First-principles data

At the PET-OMat-S (machine-learned potential) level, Pb3In3Na2 (Pmmm) shows a formation energy from the elements of -0.11 eV/atom.

According to DFT (PBE), HfNb3S8 (P-3m1) (remark: doubtful: it includes the strain energy of another functional's geometry) has a formation energy from the elements of -1.18 eV/atom.